Q: What does r²SCAN give for Ta at an interstitial site in YAG (yttrium aluminium garnet) in Ia-3d, #230 (remark: the spin is unsure; a lower state may be missing)?
A: The Ta local moment for q = +2 (PAW sphere) is 0.58 μB.

Task: estimate the r²SCAN+rVV10 result for Ta at an interstitial site in ordered In₀.₇₅Al₀.₂₅As in P-43m, #215 (chemically ordered alloy) (remark: the spin is unsure; a lower state may be missing).
Answer: Ta local moment for q = +1 (PAW sphere) 1.09 μB